Mg4Ce2PtCu [Amm2]
functional: PET-OMat-S (machine-learned potential)
volume: 23 Å³/atom